DFT results

AuZr4As (1 0 1) [P4/mcc, no. 124] (t_film = 4.2 Å) was studied in DFT-r2SCAN, where its surface formation energy equals 1.57 J/m2.